r2SCAN+rVV10 predicts that In2ZrSe3 (P21/m) has a minimum first-shell distance around In of 2.946 angstrom and a maximum distance from In to its first-shell neighbors of 3.530 angstrom.

LDA+SOC gives Mg6SnSiNF (F-43m) (-1.6% uniaxial strain along [111]) a V/N of 15.7 A^3/atom.

PET-MAD-S 1.6 (machine-learned potential) predicts that tetragonal BaCuTe2 (P4/nmm, tetragonal) ((001)-plane biaxial strain: +1%) has a V/N of 31.2 A^3/atom.

PBEsol gives orthorhombic Rh2Pd3Pt3 (C222, orthorhombic) a bulk modulus B of 259 GPa.

PET-OMat-S (machine-learned potential) predicts that orthorhombic Sr2Rh2Pd (Immm, orthorhombic) has a formation enthalpy of -0.32 eV/atom.

LAK predicts that Ti2CoVSi2 (R3m) has a total magnetic moment per atom of 0.29 μ_B/atom.

rev-vdW-DF2 predicts that trigonal Hf2WS2Se4 (P3m1, trigonal) has a formation enthalpy of -1.06 eV/atom.

r2SCAN gives KVCl6 (F-43m) (-1% uniaxial strain along [111]) a strain energy of 0.221 meV/atom and a uniaxial stress σ (positive in tension) of -0.166 GPa.

PBEsol gives wurtzite mercury(II) telluride (lattice parameters set to CdTe values) a second-order elastic constant C44 of 11.35 GPa, a Poisson's ratio from the Hill-averaged bulk and shear moduli of 0.362, a longitudinal sound velocity vl (polycrystalline) of 2.790 km s⁻¹, a transverse elastic wave velocity in the polycrystal of 1.296 km s⁻¹ and a Debye temperature derived from elastic moduli of 133.8 K. Experiment gives unstrained HgTe (F-43m) a Poisson's ratio of 0.35 (290 K, Hill average from single-crystal stiffnesses) and a longitudinal speed of sound of 2.76 km/s (298 K). Experiment gives unstrained HgTe (sphalerite, F-43m) a Debye temperature of 142 K (0 K).

PET-OMat-S (machine-learned potential) gives ScPdCu3Ni (R3m) (+1.5% biaxial strain in the (0001) plane) a V/N of 13.7 A^3/atom.

r2SCAN predicts that Ruddlesden–Popper Sr3V2O7 (I4/mmm, tetragonal) (+3.6% strain along [100], no Poisson relaxation) has a total magnetic moment per atom of 0.17 μ_B/atom.

r2SCAN+D3(BJ) gives triclinic Na2H16SO12 (P-1, triclinic) (biaxially strained by +2.25% in the (001) plane, cell otherwise fixed) (remark: doubtful: the cell isn't fully relaxed) a strain energy of 1.728 meV/atom and a mean in-plane stress (negative in compression) of 1.426 GPa.